Computed values

r²SCAN+rVV10 predicts that GeRb2SSeTe [C2/m] has an energy above hull of 8 meV/atom, a cohesive energy of 3.30 eV/atom, a density of 3.86 g/cm³ and a formation energy with spin-orbit coupling of -0.966 eV/atom.
r²SCAN gives AgGaSn [Cm] a shear modulus of 18.1 GPa, a Young's modulus of 49.8 GPa, a Poisson ratio of 0.38, a density of 7.99 g/cm³, a hydrostatic bulk modulus of 67.3 GPa and a universal anisotropy index of 1.2.
r²SCAN gives CaNi10Sc [Pmmm] a nearest neighbours (Ni–Ni) of 2.36 Å, a nearest neighbours (Sc–Ni) of 2.68 Å and a nearest neighbours (Ca–Ni) of 2.81 Å.
r²SCAN gives Ga5Ir4Ni [P4/mmm] an absorption of a small sphere in water (400 to 700 nm) of 16 μm²/μm³ and an absorption of a small sphere in water (700 to 1350 nm) of 5.9 μm²/μm³.
r²SCAN+U gives K3ZnNi2F9 [P4/mmm] a Neel temperature of 120 K, a mean field temperature of 227 K, a Curie Weiss temperature of -238 K, a magnon bandwidth of 59 meV, a fastest magnon speed of 23 km/s and a slowest magnon speed of 1.9 km/s.
r²SCAN gives Ti4CrRh3 [P4/mmm] a wavelength (dip in reflectance) of 580 nm and a reflectance (dip in reflectance) of 49 %.
r²SCAN predicts that MgPt4Cu3 [Pmma] has an interband ε2 (0.5 eV) of 74, an interband ε2 (0.75 eV) of 52, an interband ε2 (1 eV) of 37, an interband ε2 (1.25 eV) of 28, an interband ε2 (1.5 eV) of 25 and an interband ε2 (2 eV) of 19.
r²SCAN predicts that NiRh2Ti3 [P4/mmm] has a shear modulus of 45.9 GPa, a Young's modulus of 128 GPa, a Poisson ratio of 0.39, a density of 7.92 g/cm³, a hydrostatic bulk modulus of 195 GPa and a universal anisotropy index of 0.24.
r²SCAN+rVV10 shifted to the HSE06 gap gives C19H14O4 [P-1] a refractive index at long wavelengths of 1.81, an electronic permittivity of 3.26, a refractive index at 589 nm of 1.86, a birefringence at long wavelengths of 0.327, a birefringence at 589 nm of 0.372 and a Abbe number of 18.
r²SCAN predicts that NiPd3 [I4/mmm] has a unscreened plasma energy of free electrons of 5.66 eV, a least unscreened plasma energy over polarisations of 5.41 eV, a lowest plasmon of 7.82 eV, a plasmonic quality −ε1/ε2 at 633 nm of 0.96, a sunlight absorbed by an opaque piece of 25 % and a daylight through a 10 nm film of 24 %.
r²SCAN predicts that Ca2Cu3Ga2 [C2/m] has a mean Bader charge (Ca) of 1.35 e, a mean Bader charge (Cu) of -0.53 e and a mean Bader charge (Ga) of -0.56 e.
r²SCAN predicts that AlCCo2Y [Cmcm] has a states at the Fermi level of 0.51 per eV per atom.
r²SCAN+rVV10 predicts that Y8BTe3Se3 [R-3m] has a mean Bader basin volume (Y) of 19.4 Å³, a mean Bader basin volume (B) of 26.2 Å³, a mean Bader basin volume (Te) of 42.3 Å³ and a mean Bader basin volume (Se) of 34.0 Å³.
r²SCAN predicts that CaRh2TeO6 [R3] has a formation energy of -1.4 eV per atom.
r²SCAN gives MoFeNiPt [I-4m2] a states at Fermi level with spin-orbit coupling of 0.72 per eV per atom.
r²SCAN predicts that CoGa5Rh4 [P4/mmm] has a permittivity at 633 nm (ε1) of 0.34 and a permittivity at 633 nm (ε2) of 15.
r²SCAN predicts that Ga5MgNi6 [Cmmm] has a nearest neighbours (Ni–Ga) of 2.44 Å and a nearest neighbours (Mg–Ni) of 2.56 Å.
r²SCAN predicts that NiPS [Pmn2_1] has a field gradient Vzz (S) of 9.00 ×10²¹ V/m², a field gradient's asymmetry (S) of 0.74, a quadrupole coupling size (S) of 15.1 MHz and a highest NQR line (S) of 8.21 MHz.
r²SCAN shifted to the HSE06 gap gives LaO8Sb2Y [I-4] a refractive index at 589 nm (across c) of 2.00 and a refractive index at 589 nm (along c) of 1.97.
r²SCAN gives CuPZn [P3m1] a wavelength (dip in reflectance) of 390 nm and a reflectance (dip in reflectance) of 42 %.
r²SCAN+rVV10 gives Cu2HfTe3 [P21/m] a band centre from the valence band top (filled shells, Te 5p) of -3.43 eV.
r²SCAN gives AsFeU [C2/m] a states at Fermi level with spin-orbit coupling of 0.21 per eV per atom.
r²SCAN+rVV10 predicts that Br8CdK3Rb3 [R-3m] has a mean Bader charge (Rb) of 0.84 e, a mean Bader charge (K) of 0.84 e, a mean Bader charge (Cd) of 1.10 e and a mean Bader charge (Br) of -0.77 e.
r²SCAN predicts that La2Sc [P-62m] has a volume of 33 Å³ per atom.
r²SCAN gives MgN3PaSr [P2_1/m] a quadrupole coupling size (Mg) of 17.8 MHz, a highest NQR line (Mg) of 5.09 MHz, a field gradient Vzz (Pa) of 52.7 ×10²¹ V/m² and a field gradient's asymmetry (Pa) of 0.67.
r²SCAN predicts that C4GaZr6 [Cmcm] has a magnetic moment of 0.0 μB per atom.
r²SCAN+rVV10 shifted to the HSE06 gap predicts that Pb2SiSe4 [P21/c] has a refractive index at long wavelengths of 2.92, an electronic permittivity of 8.52, a refractive index at 589 nm of 3.30, a birefringence at long wavelengths of 0.092, a birefringence at 589 nm of 0.124 and an onset of direct absorption at 1 per μm of 2.50 eV.
r²SCAN predicts that CrIn2S4 [Imma] has a shear modulus of 24.0 GPa, a Young's modulus of 64.9 GPa, a Poisson ratio of 0.35, a density of 4.45 g/cm³, a hydrostatic bulk modulus of 73.2 GPa and a universal anisotropy index of 1.4. When CrIn2S4 (spinel, Fd-3m) is measured, the density is 4.58 g/cm³ (X-ray density).
r²SCAN predicts that AuCa4Mg [F-43m] has a states at Fermi level with spin-orbit coupling of 0.93 per eV per atom.
r²SCAN predicts that Zr2TiNiPd3As4 [Pm] has a volume of 17 Å³ per atom.
r²SCAN+rVV10 gives CsAgHgCl4 [P21/m] an electrons per atom (filled shells, Cl 3p) of 5.6 and a band centre from the valence band top (filled shells, Cl 3p) of -2.38 eV.
r²SCAN+U+rVV10 gives K2InTiCl6 [P-1] a nearest neighbours (Ti–Cl) of 2.39 Å, a nearest neighbours (In–Cl) of 3.02 Å and a nearest neighbours (K–Cl) of 3.11 Å.